GaN, Be–In complex (Be_Ga–In_Ga), charge -1, atom: Be with 4 N at 1.78 to 1.85 Å, part of the defect by HSE06 ΔSCF on r2SCAN geometries (remark: such values missed their lab check, which had only other elements) → Be 1s binding energy minus that of beryllium substituting for gallium in charge state -1 -0.08 eV
GaAs, Be–Se complex (Be_Ga–Se_As), charge 0, atom: Be with 3 As at 2.28 Å and 1 Se at 2.39 Å, part of the defect by PBEsol ΔSCF on r2SCAN geometries (remark: such values missed their lab check, which had only other elements; one k-point can split like atoms by about 0.3 eV; less sure, as charge may have moved towards the hole) → Be 1s binding energy minus that of beryllium substituting for gallium in charge state -1 0.64 eV